Simulation summary

We ran DFT (r2SCAN) on Pd₄InGaAl₄ [C2/m] (-2% [001] uniaxial strain) and found that its DOS within ~0.2 eV of EF is 0.237 states/eV per atom, its strain energy is 3.178 meV/atom and its σ_uniaxial (tensile > 0) is -3.118 GPa.
When Nb4Mo [I4/m] (-1% biaxial strain in the (001) plane) is calculated with DFT-PBEsol (remark: without LO-TO splitting), the highest-frequency Γ mode without LO–TO splitting is 229 cm⁻¹.
When Mg2Ta2O7 [Fd-3m] is calculated with hybrid DFT (HSE06), the theoretical bandgap is 4.48 eV.
When HfTiO4 [P-421m] is calculated with DFT (r2SCAN), the cell volume per atom is 11.5 Å^3/atom.
We ran MACE-MPA-0 (machine-learned potential) on δ-Al₃Ni₂ [P3̄m1] (strained +2.25% in shear between [0001] and [112̄0]) (remark: without LO-TO splitting) and found that its highest-frequency Γ mode without LO–TO splitting is 362 cm⁻¹.
When Zr₂Ta₅NbO₁₂ [P1] is calculated with r²SCAN+D3(BJ)-ATM (remark: doubtful: it includes the strain energy of another functional's geometry), the mixing enthalpy with respect to R3̄ ZrNb₃O₆ and R3̄ ZrTa₃O₆ is -1.781 meV/atom.
We ran AM05 on Sr₃MgAg₂ [P4/mmm] and found that its DOS within ~0.2 eV of EF is 0.857 states/eV per atom.
We ran r²SCAN+D4 on Mg₃Zn₃SSe₂Te₃ [Pm] (remark: doubtful) and found that its directional harmonic mean hole mass ⟨1/mh*⟩⁻¹ is 0.429 mₑ.
We ran hybrid DFT (HSE06) on Ga₅Al₃Sb₄As₄ [Amm2] and found that its theoretical bandgap is 0.92 eV.
When RuAgZnSn [F4̄3m] is calculated with OFR2, the DOS within ~0.2 eV of EF is 0.562 states/eV per atom and the mean Fermi speed is 5.870 10⁵ m/s.
We ran DFT (r2SCAN) on Pb₅SSe₂Te₂ [R3m] (remark: without LO-TO splitting) and found that its highest-frequency Γ mode without LO–TO splitting is 196 cm⁻¹.
When NbVAu2 [P4/mmm] is calculated with hybrid DFT (HSE06), the enthalpy of formation is 0.02 eV per atom.
When BaMg₂P₂ [Fddd] is calculated with DFT-PBEsol, the cell volume per atom is 24.9 Å^3/atom.
When HgSn₂ZnS₄ [C2/m] is calculated with hybrid DFT (HSE06), the theoretical bandgap is 1.10 eV.
When MoSnO₂ [C2/m] is calculated with r²SCAN+rVV10, the DOS within ~0.4 eV of EF is 0.243 states/eV per atom and the maximum local spin moment is 1.730 Bohr magnetons.
We ran PET-OMat-S (machine-learned potential) on MgAg₂SiS₄ [I4̄] and found that its modulus of rigidity (Hill average) is 18.11 GPa, its polycrystalline Young's modulus (Hill) is 49.15 GPa, its C11 is 74.87 GPa, its C12 is 49.44 GPa, its C13 is 48.62 GPa and its C33 is 72.86 GPa.
When Cs₂AgSb [Cmcm] is calculated with DFT (r2SCAN), the directional harmonic mean hole mass ⟨1/mh*⟩⁻¹ is 1.529 mₑ and the maximum zone-centre phonon frequency ω_max of the modelled cell is 185.4 cm⁻¹.
When BaZnH2O2At2 [Cm] is calculated with DFT (LDA), the enthalpy of formation is -1.51 eV per atom.
We ran HSEsol on La₃As₂Bi [P3̄m1] and found that its DOS within ~0.2 eV of EF is 0.112 states/eV per atom.
When ordered Sc₀.₅In₀.₅N [I4₁/amd] (biaxial ε∥ = +0.75%, (001) plane) is calculated with MN15, the theoretical smallest direct gap is 4.386 eV.
When HgPSeS₂ [C2/m] is calculated with HSE06+D3, the softest optical mode frequency at q = 0 (negative if unstable) is -63.65 cm⁻¹.
When Fe6Al3VSi2 [Cmmm] (+1.6% uniaxial strain along [001], other dimensions held) is calculated with DFT-PBEsol (remark: without LO-TO splitting), the highest-frequency Γ mode without LO–TO splitting is 388 cm⁻¹.
When CdHgZn₂Te₄ [I4̄] is calculated with hybrid DFT (HSE06), the enthalpy of formation is -0.53 eV per atom.
We ran ωB97X on Ba2CaSnTe4 [P2/m] and found that its theoretical bandgap is 6.11 eV.